DFT results

WRuNiSi3 (tungsten ruthenium nickel silicide) (R3m) was studied in PET-OMat-S (machine-learned potential) (remark: without LO-TO splitting), where its top zone-centre optical mode equals 324 cm-1.
Ba2AlNbO6 (Fm-3m) was studied in SevenNet-0+D3(BJ) (machine-learned potential) (remark: without LO-TO splitting), where its top zone-centre optical mode equals 748 cm-1.
BaSrCuP2 (Cmc21) was studied in SevenNet-l3i5 (machine-learned potential) (remark: without LO-TO splitting), where its top zone-centre optical mode equals 265 cm-1.
Within PET-OMAD-S (machine-learned potential), In2MoO6 (indium molybdenum oxide) (I-42m) (remark: without LO-TO splitting) is found to have a top zone-centre optical mode of 940 cm-1.
C5H12Cl2N4OZn (P-1) (under an applied pressure of 6 GPa) was studied in r²SCAN+D3(BJ) (remark: without LO-TO splitting), where its top zone-centre optical mode equals 3544 cm-1.
C2H6Br5SeTa (Cmc2_1) was studied in PET-OMat-S+D3(BJ) (machine-learned potential) (remark: without LO-TO splitting), where its top zone-centre optical mode equals 3108 cm-1.
Mg4SnSe5 (magnesium tin selenide) (R-3m) was studied in MACE-MPA-0 (machine-learned potential) (remark: without LO-TO splitting), where its top zone-centre optical mode equals 310 cm-1.
Within PET-OMat-S (machine-learned potential), W3InO9 (tungsten indium oxide) (P6mm) (remark: without LO-TO splitting) is found to have a top zone-centre optical mode of 644 cm-1.
Within SevenNet-l3i5 (machine-learned potential), Au3AsSe3 (R3c) (remark: without LO-TO splitting) is found to have a top zone-centre optical mode of 236 cm-1.
PtGe4 (platinum germanide) (P3_121) was studied in PBEsol (remark: without LO-TO splitting), where its top zone-centre optical mode equals 230 cm-1.
CaFeCoC2 (calcium iron cobalt carbide) (I-4m2) was studied in HISS (remark: without LO-TO splitting), where its top zone-centre optical mode equals 667 cm-1.
Zr3Ni3Ge2Si (P-62m) was studied in PBEsol (remark: without LO-TO splitting), where its top zone-centre optical mode equals 335 cm-1.